At the LDA level, CuAu-ordered GaP<sub>0.5</sub>As<sub>0.5</sub> shows a Debye temperature from elastic constants of 380.3 K.